First-principles data

r2SCAN ΔSCF on r2SCAN+rVV10 geometries gives a C atom (bonded to 3 H and C; one of 4 alike) of intact adsorbed SiH3(NiPr2) on clean Si(100)-p(2×2) with buckled dimers (adsorption density 0.85 nm⁻²) (remark: not checked against measurements; at best metastable, as a reacted form is lower) a ΔBE(C 1s) vs. C bonded to 3 H and C in SiH3(NiPr2)(g) of -0.29 eV, a C 1s BE shift due to initial-state effects (ref. C bound to 3 H and C in SiH3(NiPr2) vapour) of 1.20 eV and a ΔBE_final-state(C 1s) vs. C bonded to 3 H and C in SiH3(NiPr2)(g) of -1.49 eV.